Relaxed structures from a DFT study of these cases:
- an O vacancy with added 2 F near the interface of SiO2 on Si0.75Ge0.25(001) strained to Si
- an O vacancy near the interface of SiO2 on Si0.75Ge0.25(001) strained to Si

They can include metastable forms and reference structures, such as a clean host or a free molecule. Learned potentials proposed many of the starting structures, and made any amorphous part.

A periodic cell (F2Ge20H6O68Si113), relaxed in r2SCAN:
209
Lattice="10.8886 0 0 0 10.8886 0 0.5327 0.1803 30.2467" pbc="T T T"
O 2.819 8.215 0.142
O 8.333 2.729 0.236
Si 4.414 4.114 0.631
Si 1.659 7.117 0.573
Si 3.938 9.334 0.629
Si 1.296 1.292 0.691
Si 7.264 1.576 0.747
Si 9.445 3.8 0.826
Si 7.464 7.397 0.755
Si 9.157 9.115 0.751
Si 2.824 5.434 1.822
Si 5.594 8.228 1.934
Si 2.844 0.07 1.962
Si 5.706 2.786 2.044
Si 8.337 5.548 1.962
Si 0.116 8.223 1.958
Si 8.314 10.874 2.085
Si 0.065 2.632 2.156
Si 4.216 6.8 3.24
Si 4.238 1.434 3.315
Si 1.52 4.1 3.299
Si 1.488 9.585 3.329
Si 7.019 4.176 3.386
Si 9.721 6.833 3.366
Si 6.871 9.581 3.395
Si 9.635 1.309 3.506
Si 2.898 8.213 4.635
Si 2.91 2.808 4.692
Ge 0.172 5.449 4.745
Ge 5.556 5.481 4.723
Si 8.325 8.226 4.695
Ge 5.539 0.063 4.776
Si 8.344 2.795 4.767
Ge 0.155 10.861 4.828
Ge 1.558 1.447 6.123
Ge 1.564 6.884 6.111
Ge 6.968 6.877 6.118
Si 4.184 9.545 6.121
Ge 6.964 1.453 6.162
Si 4.225 4.126 6.151
Si 9.698 4.103 6.164
Si 9.64 9.52 6.176
Si 8.334 0.049 7.531
Si 2.888 0.05 7.506
Si 0.179 2.78 7.535
Si 5.597 2.809 7.541
Si 2.909 5.517 7.524
Si 8.338 5.483 7.495
Si 0.152 8.208 7.52
Si 5.582 8.243 7.499
Si 4.234 1.435 8.86
Si 9.697 1.424 8.889
Si 1.559 4.141 8.868
Si 7.009 4.136 8.889
Si 9.674 6.848 8.86
Si 4.244 6.906 8.898
Si 1.517 9.595 8.858
Si 6.956 9.578 8.867
Ge 5.583 0.063 10.248
Si 2.943 2.827 10.238
Ge 11.03 5.466 10.239
Si 8.335 8.228 10.212
Si 2.898 8.314 10.249
Si 8.39 2.805 10.274
Ge 5.63 5.51 10.258
Ge 11.042 10.926 10.289
Ge 7 1.435 11.646
Ge 1.584 1.477 11.637
Ge 1.514 6.918 11.589
Si 9.636 9.54 11.644
Si 4.292 4.146 11.665
Si 9.734 4.121 11.717
Ge 7.017 6.894 11.689
Si 4.212 9.66 11.699
Si 2.93 5.584 12.926
Si 10.973 8.189 13.011
Si 5.591 8.29 13.002
Si 8.308 10.89 13.025
Si 2.927 0.198 13.113
Si 0.254 2.793 13.085
Si 5.686 2.824 13.06
Si 8.39 5.491 13.079
Si 1.453 9.619 14.232
Si 9.696 1.371 14.314
Si 4.237 6.944 14.327
Si 1.693 4.237 14.351
Si 6.914 9.575 14.428
Si 4.314 1.615 14.528
Si 7.07 4.144 14.467
Si 9.675 6.844 14.501
Si 2.814 8.359 15.59
Si 3.55 3.589 15.692
Ge 5.412 5.371 15.715
Si 10.952 10.801 15.651
Si 8.489 2.732 15.786
Ge 0.278 5.455 15.804
Si 8.16 8.115 15.826
Ge 5.606 0.119 15.872
O 1.15 0.878 16.449
Si 1.735 6.873 17.014
Si 7.338 1.178 17.138
Si 10.284 3.639 17.068
Si 3.992 9.699 17.075
Si 9.369 9.687 17.088
Ge 6.686 6.941 17.425
F 3.15 6.242 17.467
O 8.347 10.865 17.585
Si 0.895 1.885 17.689
H 3.075 10.608 17.805
Si 3.281 3.458 18.008
O 2.387 2.129 18.324
H 9.804 4.071 18.396
O 0.982 7.293 18.388
O 6.844 1.875 18.524
O 4.829 3.537 18.482
O 9.869 8.964 18.473
Si 5.25 8.49 18.597
O 10.89 1.084 18.784
F 2.473 4.505 18.899
O 7.382 4.379 19.111
O 9.442 6.386 19.096
Si 6.253 3.213 19.194
Si 10.493 7.634 19.161
Si 7.872 5.935 19.332
O 5.911 9.714 19.507
O 4.581 7.481 19.716
Si 10.793 1.1 20.394
O 5.88 2.946 20.728
O 10.89 8.001 20.684
O 9.223 1.067 20.818
O 0.645 2.432 20.909
O 7.683 6.216 20.939
Si 5.58 10.267 21.004
O 0.601 10.631 20.956
O 4.612 0.671 21.078
O 3.25 2.869 21.276
Si 4.438 7.556 21.333
Si 4.694 2.218 21.554
Si 10.855 9.307 21.643
O 1.504 4.803 21.707
O 2.924 7.129 21.704
O 6.964 10.719 21.685
Si 1.746 3.187 21.816
O 4.815 9.069 21.792
Si 8.514 0.131 21.941
O 9.295 9.604 21.981
O 5.433 6.549 22.105
Si 6.934 6.025 22.373
Si 2.254 5.942 22.575
O 6.926 4.476 22.866
O 0.78 9.029 23.002
O 5.161 2.43 23.093
O 8.681 0.897 23.342
O 1.519 2.626 23.314
O 3.446 5.169 23.35
O 7.588 6.905 23.573
O 1.284 6.566 23.705
Si 6.167 3.446 23.871
H 1.95 3.065 24.055
Si 0.599 7.947 24.187
O 9.931 7.664 24.405
O 7.193 2.548 24.733
Si 8.054 1.18 24.79
O 5.317 4.337 24.921
Si 3.891 5.082 24.89
Si 8.495 7.166 24.892
O 7.129 10.79 25.197
O 4.011 6.55 25.544
O 1.234 8.501 25.55
O 2.725 4.17 25.554
O 8.662 5.774 25.723
O 9.295 1.406 25.801
O 7.898 8.327 25.866
O 5.386 8.819 25.967
H 2.739 10.498 25.955
Si 6.841 9.522 26.168
O 0.737 2.684 26.418
Si 4.492 7.639 26.646
Si 2.069 9.378 26.624
Si 10.133 2.232 26.902
Si 2.021 3.554 26.868
O 9.328 3.608 27.225
Si 8.947 5.188 27.207
O 3.185 8.367 27.268
O 3.112 2.61 27.594
O 5.289 4.149 27.655
O 1.067 9.976 27.749
O 6.918 10.138 27.674
O 1.635 4.791 27.825
O 5.36 6.825 27.756
O 10.181 6.035 27.87
O 5.385 1.447 27.956
O 10.338 1.21 28.148
O 7.594 5.388 28.062
Si 4.573 2.814 28.253
Si 6.009 5.451 28.326
Si 6.162 0.234 28.717
Si 0.57 5.561 28.762
Si 11.026 10.776 28.803
O 9.923 9.754 29.416
O 1.364 6.773 29.486
O 5.094 10.224 29.538
H 7.719 7.344 29.566
O 7.234 0.946 29.689
O 4.437 3.11 29.843
O 10.897 4.5 29.832
H 2.335 2.422 29.945
O 5.762 5.377 29.932
O 0.994 0.335 30.096

A periodic cell (F2Ge20H6O68Si113, charge +2), relaxed in r2SCAN:
209
Lattice="10.8886 0 0 0 10.8886 0 0.5327 0.1803 30.2467" pbc="T T T"
O 2.814 8.222 0.135
O 8.327 2.727 0.246
Si 4.426 4.133 0.634
Si 1.656 7.13 0.58
Si 3.94 9.343 0.596
Si 1.281 1.316 0.709
Si 7.456 7.395 0.745
Si 9.149 9.118 0.735
Si 7.258 1.58 0.76
Si 9.437 3.801 0.828
Si 2.815 5.436 1.822
Si 2.829 0.06 1.948
Si 5.58 8.224 1.917
Si 8.315 5.544 1.959
Si 0.099 8.225 1.962
Si 5.691 2.785 2.055
Si 8.301 10.865 2.088
Si 0.046 2.639 2.173
Si 4.202 6.796 3.236
Si 4.213 1.419 3.306
Si 1.501 4.099 3.298
Si 1.474 9.577 3.329
Si 7.001 4.169 3.394
Si 9.699 6.824 3.36
Si 6.849 9.568 3.384
Si 9.617 1.298 3.508
Si 2.869 8.187 4.635
Si 2.868 2.777 4.681
Ge 0.135 5.427 4.741
Ge 5.523 5.465 4.728
Si 8.29 8.204 4.685
Ge 5.501 0.033 4.766
Si 8.31 2.772 4.77
Ge 0.124 10.84 4.829
Ge 1.52 1.418 6.132
Si 4.174 4.088 6.13
Ge 1.528 6.847 6.107
Ge 6.938 6.858 6.121
Si 4.151 9.513 6.12
Ge 6.92 1.42 6.151
Si 9.659 4.078 6.163
Si 9.599 9.492 6.164
Si 11.009 2.743 7.539
Si 5.525 2.761 7.516
Si 8.292 5.447 7.497
Si 2.851 5.451 7.518
Si 5.537 8.206 7.508
Si 10.988 8.162 7.5
Si 2.837 10.885 7.507
Si 8.277 10.894 7.521
Si 6.919 4.095 8.85
Si 1.459 9.524 8.845
Si 4.179 1.379 8.855
Si 9.626 1.38 8.879
Si 1.499 4.08 8.889
Si 4.19 6.834 8.874
Si 9.638 6.807 8.861
Si 6.91 9.54 8.88
Si 8.263 2.756 10.226
Si 2.828 8.203 10.22
Si 8.289 8.173 10.212
Si 2.863 2.726 10.251
Ge 5.555 5.443 10.257
Ge 10.984 5.43 10.264
Ge 5.518 10.908 10.261
Ge 10.967 10.854 10.255
Ge 1.501 1.347 11.646
Si 9.586 4.078 11.636
Si 4.136 9.54 11.642
Si 9.583 9.494 11.642
Ge 6.903 1.422 11.674
Si 4.199 4.068 11.654
Ge 1.486 6.849 11.658
Ge 6.95 6.836 11.669
Si 10.929 2.685 12.937
Si 2.876 5.442 13.001
Si 5.535 8.231 12.978
Si 10.93 8.165 13.036
Si 8.219 10.84 12.995
Si 5.531 2.781 13.111
Si 8.313 5.459 13.082
Si 2.809 10.837 13.096
Si 1.373 4.094 14.218
Si 9.617 1.281 14.281
Si 4.211 1.309 14.436
Si 4.246 6.845 14.353
Si 1.42 9.425 14.429
Si 6.843 9.544 14.401
Si 6.999 4.083 14.489
Si 9.616 6.847 14.486
Si 2.881 2.896 15.508
Si 8.378 2.632 15.734
Ge 5.942 5.846 15.745
Si 10.973 10.875 15.69
F 3.982 4.106 15.796
Ge 11.055 5.425 15.774
Si 2.827 8.061 15.757
Si 8.236 8.269 15.789
Ge 5.547 10.897 15.913
O 1.145 1.139 16.341
Si 10.007 3.716 17.026
Si 1.834 6.428 17.149
Si 3.906 9.61 17.102
Si 7.199 1.218 17.176
Si 9.383 9.845 17.16
O 2.428 3.015 17.259
Si 0.832 2.23 17.511
Ge 6.879 7.235 17.549
H 2.919 10.532 17.732
O 8.3 10.979 17.715
Si 3.125 4.489 18.021
O 4.721 4.224 18.22
O 6.5 2.163 18.327
H 9.55 4.078 18.378
O 1.066 7.12 18.42
O 9.986 8.961 18.4
Si 5.256 8.603 18.652
O 0.555 1.444 18.873
Si 6.015 3.551 19.031
O 7.286 4.571 19.076
O 9.519 6.415 19.131
Si 10.603 7.64 19.152
F 2.376 4.304 19.4
Si 7.936 6.054 19.39
O 5.905 9.869 19.466
O 4.684 7.534 19.759
Si 10.937 1.261 20.428
O 5.479 3.266 20.5
O 9.322 1.117 20.624
O 11.034 8.107 20.628
O 0.699 10.746 20.917
O 4.648 0.82 20.991
O 7.747 6.337 20.97
Si 5.615 10.423 20.978
O 0.529 2.595 21.156
Si 4.521 7.667 21.392
Si 4.619 2.349 21.53
O 3.098 2.822 21.547
Si 10.932 9.411 21.592
O 7.033 10.878 21.565
O 3.013 7.212 21.731
Si 8.598 0.231 21.808
O 1.506 4.943 21.846
O 4.874 9.21 21.767
O 9.349 9.685 21.822
Si 1.646 3.327 22.061
O 5.528 6.697 22.176
Si 7.02 6.135 22.425
Si 2.34 6.062 22.665
O 7.003 4.569 22.84
O 5.33 2.501 22.963
O 0.797 9.139 22.975
O 8.783 0.965 23.222
O 3.529 5.236 23.382
O 1.335 2.857 23.562
O 7.71 6.997 23.597
Si 6.272 3.498 23.831
O 1.444 6.748 23.805
Si 0.682 8.109 24.221
H 1.824 3.256 24.29
O 10.036 7.743 24.465
Si 8.168 1.209 24.699
O 7.303 2.577 24.652
O 5.388 4.322 24.902
Si 3.981 5.109 24.924
Si 8.599 7.232 24.94
O 7.253 10.811 25.12
O 1.321 8.766 25.525
O 2.795 4.227 25.598
O 4.138 6.575 25.562
O 9.412 1.436 25.7
O 8.719 5.816 25.728
O 7.987 8.382 25.907
O 5.471 8.864 25.946
Si 6.922 9.583 26.143
H 2.884 10.66 26.135
O 0.789 2.735 26.436
Si 4.581 7.692 26.653
Si 2.174 9.502 26.687
Si 10.18 2.251 26.863
Si 2.07 3.596 26.901
O 9.342 3.606 27.189
Si 8.974 5.189 27.203
O 3.257 8.41 27.25
O 3.14 2.626 27.612
O 6.962 10.222 27.636
O 5.283 4.205 27.661
O 5.43 6.887 27.786
O 1.151 10.007 27.835
O 1.68 4.819 27.869
O 10.203 6.029 27.88
O 5.421 1.493 27.957
O 10.345 1.204 28.095
O 7.619 5.38 28.057
Si 4.6 2.85 28.258
Si 6.038 5.486 28.338
Si 6.176 0.262 28.704
Si 0.583 5.568 28.783
Si 11.028 10.801 28.811
O 9.924 9.764 29.407
O 1.348 6.794 29.508
O 5.106 10.225 29.503
H 7.716 7.34 29.555
O 7.23 0.942 29.715
O 10.905 4.502 29.85
O 4.457 3.129 29.851
O 5.788 5.395 29.948
H 2.349 2.439 29.97
O 0.919 0.395 30.14

A periodic cell (F2Ge20H6O68Si113, charge +1, net moment 1 μB), relaxed in r2SCAN:
209
Lattice="10.8886 0 0 0 10.8886 0 0.5327 0.1803 30.2467" pbc="T T T"
O 2.817 8.237 0.137
O 8.337 2.747 0.232
Si 4.414 4.134 0.606
Si 1.657 7.138 0.55
Si 3.939 9.356 0.608
Si 1.292 1.306 0.665
Si 7.264 1.594 0.727
Si 7.46 7.412 0.736
Si 9.152 9.134 0.727
Si 9.45 3.821 0.808
Si 2.827 5.456 1.812
Si 2.843 0.091 1.948
Si 0.112 8.246 1.946
Si 5.595 8.247 1.922
Si 5.703 2.805 2.03
Si 8.334 5.567 1.952
Si 0.074 2.653 2.141
Si 8.316 10.892 2.075
Si 4.215 6.821 3.222
Si 4.238 1.453 3.297
Si 1.523 4.122 3.283
Si 1.488 9.606 3.308
Si 7.016 4.193 3.367
Si 9.72 6.853 3.35
Si 6.872 9.6 3.379
Si 9.638 1.333 3.483
Si 2.897 8.233 4.63
Si 2.911 2.827 4.686
Ge 0.174 5.47 4.736
Ge 5.558 5.506 4.715
Si 8.325 8.245 4.691
Ge 5.54 0.084 4.766
Si 8.343 2.816 4.761
Ge 0.156 10.882 4.819
Ge 1.558 1.465 6.109
Ge 6.964 1.47 6.149
Si 4.228 4.147 6.135
Si 9.7 4.124 6.15
Ge 1.564 6.903 6.1
Ge 6.968 6.896 6.108
Si 4.187 9.567 6.107
Si 9.642 9.542 6.163
Si 2.891 0.07 7.504
Si 8.335 0.069 7.53
Si 0.18 2.8 7.532
Si 5.599 2.831 7.538
Si 2.912 5.536 7.522
Si 8.341 5.502 7.494
Si 0.155 8.229 7.519
Si 5.582 8.264 7.498
Si 9.699 1.444 8.881
Si 4.237 1.457 8.851
Si 1.561 4.16 8.86
Si 7.012 4.156 8.882
Si 4.245 6.926 8.892
Si 9.676 6.87 8.853
Si 1.52 9.615 8.851
Si 6.957 9.597 8.86
Ge 5.587 0.086 10.249
Si 2.945 2.847 10.241
Ge 11.035 5.489 10.241
Si 8.335 8.247 10.216
Si 8.393 2.824 10.277
Ge 5.634 5.532 10.261
Si 2.898 8.334 10.254
Ge 11.046 10.948 10.292
Ge 1.586 1.497 11.635
Ge 7.002 1.456 11.645
Ge 1.516 6.938 11.589
Si 9.639 9.561 11.64
Si 9.738 4.142 11.714
Si 4.296 4.166 11.663
Ge 7.02 6.913 11.69
Si 4.215 9.682 11.696
Si 2.933 5.604 12.932
Si 10.974 8.21 13.017
Si 5.593 8.312 13.007
Si 8.31 10.91 13.029
Si 2.93 0.22 13.119
Si 0.257 2.813 13.091
Si 5.69 2.845 13.065
Si 8.396 5.511 13.085
Si 1.456 9.64 14.231
Si 9.697 1.392 14.314
Si 4.239 6.964 14.329
Si 1.696 4.256 14.354
Si 6.918 9.595 14.431
Si 4.318 1.637 14.529
Si 7.074 4.165 14.47
Si 9.68 6.864 14.506
Si 2.814 8.378 15.593
Si 3.555 3.611 15.696
Ge 5.418 5.396 15.724
Si 10.956 10.822 15.655
Si 8.493 2.751 15.792
Ge 0.282 5.472 15.811
Si 8.161 8.134 15.831
Ge 5.608 0.139 15.874
O 1.154 0.907 16.438
Si 1.739 6.893 17.022
Si 7.339 1.198 17.142
Si 10.288 3.657 17.075
Si 3.992 9.721 17.074
Si 9.372 9.707 17.095
Ge 6.69 6.963 17.431
F 3.158 6.264 17.462
O 8.347 10.884 17.582
Si 0.9 1.901 17.692
H 3.073 10.633 17.796
Si 3.284 3.478 18.013
O 2.395 2.144 18.319
H 9.805 4.092 18.4
O 0.986 7.313 18.391
O 6.84 1.898 18.522
O 4.831 3.566 18.478
O 9.874 8.982 18.473
Si 5.25 8.514 18.6
O 10.895 1.091 18.775
F 2.461 4.526 18.886
O 7.386 4.399 19.102
O 9.445 6.405 19.091
Si 6.254 3.237 19.196
Si 10.496 7.653 19.168
Si 7.878 5.952 19.335
O 5.909 9.741 19.5
O 4.579 7.502 19.71
Si 10.796 1.116 20.39
O 5.879 2.97 20.727
O 10.891 8.021 20.689
O 9.225 1.084 20.806
O 0.648 2.454 20.889
O 7.684 6.235 20.936
Si 5.58 10.291 21.003
O 0.605 10.65 20.954
O 4.613 0.695 21.073
O 3.25 2.893 21.266
Si 4.435 7.577 21.33
Si 4.692 2.24 21.553
Si 10.857 9.329 21.647
O 1.502 4.824 21.696
O 2.92 7.151 21.695
O 6.967 10.739 21.677
Si 1.744 3.209 21.804
O 4.815 9.09 21.785
Si 8.516 0.154 21.935
O 9.299 9.628 21.983
O 5.431 6.568 22.095
Si 6.93 6.044 22.369
Si 2.252 5.962 22.566
O 6.925 4.496 22.862
O 0.783 9.05 23.005
O 5.158 2.452 23.09
O 8.679 0.929 23.331
O 1.514 2.641 23.298
O 3.447 5.188 23.337
O 7.582 6.928 23.567
O 1.287 6.583 23.7
Si 6.165 3.467 23.868
H 1.944 3.075 24.042
Si 0.599 7.962 24.183
O 9.931 7.677 24.396
O 7.19 2.57 24.734
Si 8.052 1.203 24.78
O 5.315 4.36 24.917
Si 3.89 5.104 24.876
Si 8.495 7.184 24.881
O 7.131 10.809 25.185
O 2.722 4.194 25.541
O 4.008 6.572 25.534
O 1.227 8.511 25.553
O 8.657 5.791 25.712
O 9.292 1.423 25.797
O 7.901 8.343 25.86
H 2.732 10.516 25.938
O 5.387 8.84 25.955
Si 6.844 9.54 26.151
O 0.735 2.703 26.409
Si 4.492 7.661 26.631
Si 2.069 9.396 26.613
Si 10.131 2.253 26.89
Si 2.021 3.574 26.851
O 9.328 3.627 27.224
Si 8.945 5.207 27.193
O 3.189 8.392 27.262
O 3.112 2.628 27.579
O 5.291 4.169 27.647
O 5.36 6.848 27.746
O 1.075 9.997 27.748
O 6.92 10.155 27.662
O 1.638 4.805 27.819
O 5.388 1.469 27.946
O 10.179 6.056 27.859
O 10.339 1.233 28.143
O 7.597 5.409 28.059
Si 4.572 2.834 28.234
Si 6.01 5.474 28.308
Si 6.164 0.253 28.695
Si 0.57 5.582 28.741
Si 11.024 10.796 28.786
O 9.917 9.771 29.398
O 1.363 6.795 29.471
H 7.713 7.356 29.548
O 5.097 10.247 29.526
O 7.235 0.961 29.679
O 4.43 3.129 29.83
O 10.901 4.53 29.826
H 2.328 2.427 29.91
O 5.761 5.4 29.92
O 0.975 0.344 30.101

A periodic cell (F2Ge20H6O68Si113, charge +1, net moment 1 μB), relaxed in r2SCAN:
209
Lattice="10.8886 0 0 0 10.8886 0 0.5327 0.1803 30.2467" pbc="T T T"
O 2.81 8.214 0.144
O 8.328 2.724 0.239
Si 4.396 4.131 0.611
Si 1.65 7.119 0.569
Si 3.932 9.337 0.606
Si 1.273 1.289 0.681
Si 7.246 1.583 0.737
Si 7.444 7.389 0.729
Si 9.132 9.117 0.715
Si 9.446 3.796 0.812
Si 2.809 5.433 1.83
Si 2.822 0.058 1.95
Si 8.316 5.541 1.944
Si 0.087 8.223 1.945
Si 5.578 8.217 1.92
Si 5.677 2.786 2.034
Si 8.29 10.863 2.075
Si 0.054 2.626 2.157
Si 4.2 6.793 3.231
Si 4.212 1.419 3.298
Si 1.5 4.089 3.296
Si 9.695 6.822 3.348
Si 1.466 9.571 3.312
Si 6.997 4.167 3.366
Si 6.849 9.565 3.381
Si 9.613 1.296 3.486
Si 2.867 8.189 4.635
Si 2.873 2.775 4.693
Ge 0.137 5.429 4.739
Ge 5.534 5.467 4.722
Si 8.294 8.201 4.693
Ge 5.505 0.039 4.767
Si 8.309 2.774 4.759
Ge 0.123 10.837 4.82
Ge 1.516 1.409 6.126
Ge 6.929 1.424 6.145
Si 4.196 4.093 6.124
Ge 1.532 6.849 6.102
Ge 6.942 6.853 6.123
Si 4.153 9.517 6.113
Si 9.661 4.076 6.152
Si 9.61 9.493 6.163
Si 11.012 2.742 7.541
Si 5.548 2.771 7.531
Si 8.302 5.442 7.507
Si 2.873 5.462 7.515
Si 5.54 8.21 7.511
Si 11.005 8.17 7.515
Si 2.844 10.887 7.517
Si 8.291 10.904 7.524
Si 4.189 1.392 8.849
Si 9.633 1.385 8.892
Si 1.524 4.083 8.86
Si 6.947 4.095 8.879
Si 4.201 6.843 8.883
Si 9.652 6.805 8.857
Si 1.476 9.53 8.868
Si 6.916 9.553 8.865
Ge 11.02 5.421 10.245
Si 8.293 8.182 10.198
Si 2.884 2.753 10.252
Si 8.293 2.754 10.283
Ge 5.566 5.451 10.274
Si 2.848 8.211 10.263
Ge 5.529 10.921 10.26
Ge 10.99 10.878 10.281
Si 9.591 9.489 11.626
Ge 1.538 1.385 11.652
Ge 6.883 1.429 11.699
Si 4.219 4.074 11.676
Si 9.676 4.074 11.661
Ge 1.511 6.81 11.662
Ge 6.97 6.852 11.661
Si 4.17 9.57 11.663
Si 11.041 2.725 13.032
Si 8.361 5.463 13.027
Si 10.934 8.13 13.003
Si 5.553 8.237 12.999
Si 8.218 10.827 12.983
Si 2.908 5.441 13.055
Si 2.863 10.916 13.107
Si 5.527 2.797 13.166
Si 9.625 1.281 14.231
Si 1.428 9.457 14.299
Si 1.525 4.098 14.392
Si 7.037 4.173 14.425
Si 4.255 6.883 14.373
Si 6.874 9.528 14.43
Si 9.623 6.829 14.47
Si 4.143 1.416 14.558
Si 10.908 10.762 15.596
Si 8.389 2.646 15.658
Si 2.811 8.185 15.685
Ge 11.037 5.43 15.793
Ge 5.812 5.79 15.809
Si 8.261 8.224 15.818
Ge 5.584 10.918 15.906
Si 2.917 2.986 15.953
O 1.046 0.943 16.302
F 5.722 2.852 16.391
Si 4.724 4.075 16.872
Si 10.031 3.642 16.966
Si 1.696 6.675 17.077
Si 3.962 9.621 17.094
Si 9.413 9.769 17.108
Si 7.311 1.191 17.17
Si 0.748 2.038 17.468
O 2.232 2.713 17.462
Ge 6.935 7.181 17.534
O 8.38 10.924 17.64
F 2.848 5.698 17.655
H 3.017 10.55 17.775
H 9.565 4.045 18.301
O 1.044 7.322 18.405
O 6.903 2.007 18.533
O 5.077 4.022 18.459
O 9.927 9.008 18.465
Si 5.323 8.577 18.632
O 11.16 1.21 18.767
Si 6.383 3.387 19.208
O 9.586 6.446 19.225
Si 10.592 7.727 19.207
O 7.594 4.474 19.254
Si 8.013 6.039 19.435
O 5.904 9.877 19.469
O 4.726 7.546 19.765
Si 10.908 1.26 20.364
O 9.322 1.209 20.736
O 5.883 3.077 20.69
O 11.035 8.176 20.69
O 0.677 2.636 20.861
O 7.739 6.387 21.007
Si 5.627 10.42 20.98
O 0.7 10.811 20.99
O 4.627 0.794 21.069
O 3.265 2.999 21.249
Si 4.54 7.678 21.378
Si 4.706 2.349 21.519
O 1.58 4.993 21.612
Si 10.935 9.479 21.648
O 7.034 10.903 21.581
O 3.01 7.298 21.728
Si 1.778 3.374 21.778
O 4.935 9.197 21.796
Si 8.583 0.288 21.86
O 9.357 9.755 21.907
O 5.485 6.66 22.19
Si 6.989 6.133 22.43
Si 2.306 6.095 22.548
O 6.983 4.57 22.881
O 0.796 9.193 23.041
O 5.177 2.552 23.058
O 8.71 1.027 23.283
O 1.495 2.846 23.276
O 3.451 5.269 23.342
O 7.644 7.001 23.628
O 1.31 6.702 23.659
Si 6.192 3.535 23.86
H 1.96 3.24 24.021
Si 0.641 8.07 24.191
O 9.984 7.766 24.455
Si 8.069 1.242 24.74
O 7.19 2.602 24.722
O 5.337 4.428 24.907
Si 3.901 5.154 24.878
Si 8.557 7.246 24.939
O 7.169 10.826 25.138
O 2.742 4.22 25.533
O 1.314 8.589 25.549
O 4 6.611 25.558
O 8.71 5.838 25.744
O 9.3 1.449 25.769
O 7.952 8.394 25.919
O 5.427 8.852 25.935
H 2.778 10.607 26.022
Si 6.87 9.581 26.139
O 0.74 2.713 26.377
Si 4.522 7.696 26.641
Si 2.119 9.456 26.648
Si 2.017 3.591 26.829
Si 10.141 2.263 26.872
O 9.345 3.639 27.222
Si 8.951 5.215 27.216
O 3.243 8.452 27.29
O 3.091 2.642 27.574
O 5.263 4.184 27.647
O 6.913 10.21 27.641
O 1.614 4.817 27.794
O 5.382 6.867 27.751
O 1.09 10.002 27.778
O 10.158 6.063 27.926
O 5.356 1.48 27.958
O 10.344 1.233 28.118
O 7.584 5.385 28.056
Si 4.546 2.849 28.236
Si 6 5.478 28.313
Si 6.142 0.266 28.698
Si 0.568 5.565 28.762
Si 11.008 10.799 28.789
O 9.895 9.77 29.388
O 1.37 6.77 29.488
H 7.692 7.337 29.542
O 5.092 10.231 29.523
O 7.211 0.966 29.684
O 4.4 3.139 29.83
O 10.922 4.489 29.84
H 2.322 2.402 29.924
O 5.747 5.397 29.925
O 0.928 0.347 30.122
